Simulation summary

Within optB88-vdW//r2SCAN+rVV10, HfI4 adsorbed on a full inhibitor layer of acetic acid (bound by AcOH → C2H3O2* + ½ H2; 7.4 per nm²), less one molecule per cell, on bare W(110) (1.48 nm² cell) (remark: not checked against measurements) is found to have an adsorption energy for molecular (undissociated) adsorption, negative if favorable of -0.66 eV.
MoO2Cl2 adsorbed on a full inhibitor layer of butanoic acid (bound by nPrCOOH + OH* → C4H7O2* + H2O; 3.4 per nm²), less one molecule per cell, on amorphous SiO2 surface with an OH density of 4.1 nm⁻² (in-plane cell area 1.45 nm²) was studied in r2SCAN+rVV10 (remark: not checked against measurements; one patch of a glass that a learned potential made; the slab has a lower form), where its adsorption energy for molecular (undissociated) adsorption, negative if favorable equals -0.77 eV.
MoO2Cl2 adsorbed on AlN(0001) fully covered by NH2 and NH3 in a 3:1 ratio, one per top Al site (in-plane cell area 1.00 nm²) was studied in r2SCAN+rVV10 (remark: not checked against measurements; includes a surface proton's move; the polar slab has an unscreened field), where its adsorption energy for molecular (undissociated) adsorption, negative if favorable equals -0.87 eV.
Acetylacetone (enol) adsorbed on bare Cu(111) (0.88 nm² cell) was studied in r2SCAN+rVV10, where its adsorption energy for molecular (undissociated) adsorption, negative if favorable equals -0.81 eV.
Aniline adsorbed on (0001) surface of β-Si3N4 with 6.0 OH and 6.0 NH groups per square nanometre (in-plane cell area 1.50 nm²) was studied in r2SCAN+rVV10 (remark: not checked against measurements; the slab has a lower form), where its adsorption energy for molecular (undissociated) adsorption, negative if favorable equals -0.78 eV.
Tetrakis(dimethylamido)hafnium adsorbed on a full inhibitor layer of ethanol (bound by EtOH + OH* → C2H5O* + H2O; 5.9 per nm²) on amorphous HfO2 with 6.7 OH per nm² (1.19 nm² cell) was studied in ωB97M-V//r2SCAN+rVV10 (remark: not checked against measurements; one patch of a glass that a learned potential made), where its adsorption energy for molecular (undissociated) adsorption, negative if favorable equals -0.97 eV.
Within HSE06-D3(BJ)//r2SCAN+rVV10, bis(tert-butylimido)bis(dimethylamido)molybdenum adsorbed on a full inhibitor layer of ethanol (bound by EtOH + OH* → C2H5O* + H2O; 5.4 per nm²), less one molecule per cell, on amorphous Al2O3 surface with an OH density of 7.2 nm⁻² (in-plane cell area 1.11 nm²) (remark: not checked against measurements; crowded by its periodic images; one patch of a glass that a learned potential made; the slab has a lower form) is found to have an adsorption energy for molecular (undissociated) adsorption, negative if favorable of -1.11 eV.
RuO4 adsorbed on a full inhibitor layer of 1,2,4-triazole (bound by triazole → C2H3N3*; 3.8 per nm²), less one molecule per cell, on bare ruthenium(0001) (in-plane cell area 1.57 nm²) was studied in optB88-vdW//r2SCAN+rVV10 (remark: not checked against measurements), where its adsorption energy for molecular (undissociated) adsorption, negative if favorable equals -3.64 eV.